Calculated properties

Task: estimate the r2SCAN+rVV10 result for Co$_{Cu}$ (site 1 of 2) in kesterite CZTSe (I-4) (1 in every 8 substituted) (remark: doubtful: the moment doesn't fit the electron count, so bands are partly filled on this k-mesh).
Answer: net spin moment of the cell 2.409 μB and largest spin moment on one atom 2.245 μB

Task: estimate the r2SCAN+D3(BJ) result for a sheet of Zr2VTe6 (C2/m) (1 layer).
Answer: energy of formation -0.7 eV/atom

Task: estimate the hybrid DFT (HSE06) result for Mo$_2$WNbC$_2$ (P2$_1$) (remark: doubtful: it includes the strain energy of another functional's geometry).
Answer: energy of formation -0.3 eV/atom

Task: estimate the hybrid DFT (HSE06) result for the (111) facet of ZrRb$_2$Br$_6$ (Fm-3m) (6.1 Å thin film).
Answer: mean distance to the nearest neighbour 2.838 Å, distance between the film's outermost nuclei 3.044 Å and shortest distance between two atoms 2.631 Å